Simulation summary

C3H6N8O6 (space group P-1), at 2 GPa; r2SCAN+D3(BJ); lowest zone-center optical phonon frequency (negative if imaginary) 42.42 cm^-1
Ag3Fe2Ge (space group P6_3/mmc); r²SCAN; average DOS within approximately ±0.4 eV of the Fermi level 0.655 states/eV per atom; degree of spin polarisation around EF -61.63 %; maximum site-projected spin moment 3.272 Bohr magnetons
CdPrRbSe3 (space group Cmcm); GGA-PBEsol; mean atomic volume 30 Å^3/atom
carbon dioxide-III (space group Cmce); rVV10; effective mass of electrons 0.71 m₀
Mg2LaBiO6 (space group R3); r²SCAN; mass per unit volume 6.508 g/cc; mean distance to the closest neighbouring atom 2.082 Å; cell length a 5.494 Å; c lattice constant 14.42 Å; mean distance d_avg of the 6 nearest atoms from the La site 2.476 Å
Ca2Pt (space group Fm-3m); GGA-PBEsol; mass per unit volume 5.618 g/cc; mean distance to the closest neighbouring atom 2.978 Å; cell length a 6.878 Å; mean distance d_avg of the 3 nearest atoms from the Ca site 2.978 Å
BrH4Sb (space group P4/nmm); r2SCAN+D3(BJ); effective mass of electrons 0.47 m₀
AgAu6Pt (space group I4/mmm), under biaxial strain of +1.5% in the (110) plane; OFR2 (remark: doubtful); average DOS within approximately ±0.2 eV of the Fermi level 0.308 states/eV per atom